Computed values

* the gas-phase ion-pair formation e⁻ + NiO → Ni⁺ + O⁻ + e⁻: PBE0-D3(BJ)//ωB97X-D3(BJ) (remark: not checked against measurements; the double hybrid and the other functionals disagree) thermochemical threshold E_th(0 K) 10.04 eV